First-principles data

| Formula | Symmetry | Method | Remark | Alloy formation enthalpy from the Pm parent compounds Ga₃AlAs₄ and Ga₃AlSb₄ [meV per atom] |
|---|---|---|---|---|
| AlGa₃Sb₃As | Pm | PBE0 | doubtful: it includes the strain energy of another functional's geometry | 34.20 |
| Ga3AlSb2As2 | Pm | LDA | doubtful: it includes the strain energy of another functional's geometry | 17.76 |